Calculated properties

According to MACE-MPA-0 (machine-learned potential), brownmillerite dicalcium aluminate has an E_f of -3.18 eV per atom. As measured, Ca2Al2O5 (phase not stated) has a formation enthalpy of -704 kcal/mol (298 K).